Calculated properties

[r2SCAN meta-GGA] interface between Zr3Au and O-terminated diamond(111): interface energy = -5.39 J/m²